Simulation summary

Within PBE+D3(BJ), Ge3Si3N8 [Pm] (biaxially strained by -1% in the (001) plane) (remark: doubtful) is found to have a hole mass (harmonic mean over directions) of 1.361 m_e.
Within r²SCAN, BAl2N3 [P63mc] is found to have a hole mass (harmonic mean over directions) of 0.828 m_e.
the magnesium cadmium mercury telluride Mg2CdHgTe4 [Cm] (biaxially strained by -1.5% in the (001) plane) was studied in PBEsol, where its hole mass (harmonic mean over directions) equals 0.225 m_e, its energy relative to the unstrained cell equals 2.313 meV/atom and its mean in-plane stress, positive in tension equals -0.716 GPa.
ScAl7N8 [Cm] (+1.5% shear strain between [100] and [001]) was studied in LDA (remark: doubtful), where its hole mass (harmonic mean over directions) equals 0.802 m_e.
LaCo3B4O12 [R32] (+2% biaxial strain in the (0001) plane) was studied in PBEsol, where its hole mass (harmonic mean over directions) equals 2.130 m_e, its energy relative to the unstrained cell equals 9.186 meV/atom and its mean in-plane stress, positive in tension equals 8.190 GPa.
Within PBEsol, M'-YTaO4 [P2/c] (uniaxial strain ∥ [010]: +2%) (remark: doubtful) is found to have a hole mass (harmonic mean over directions) of 2.507 m_e.
the strontium iodide SrI2 [Fm-3m] (biaxially strained by +1.5% in the (001) plane) was studied in PBE, where its hole mass (harmonic mean over directions) equals 0.631 m_e, its energy relative to the unstrained cell equals 2.245 meV/atom and its mean in-plane stress, positive in tension equals 0.765 GPa.
Within PBEsol, Mg3SSe2 [P-3m1] is found to have a hole mass (harmonic mean over directions) of 0.401 m_e.
Within PBE, SnGe3O8 [P3m1] (in the SnSi3O8 lattice) (remark: doubtful) is found to have a hole mass (harmonic mean over directions) of 2.440 m_e.
the sodium bismuth titanium oxide NaBiTi2O6 [P4/mmm] was studied in PBE (remark: doubtful), where its hole mass (harmonic mean over directions) equals 1.520 m_e.
Within PBE, the lanthanum yttrium oxide La4Y2O9 [C2/m] (biaxially strained by -0.75% in the (001) plane) is found to have a hole mass (harmonic mean over directions) of 1.838 m_e.
Within PBE+D4, BaBiO2Cl [Cmcm] (biaxially strained by +1% in the (001) plane) is found to have a hole mass (harmonic mean over directions) of 2.646 m_e.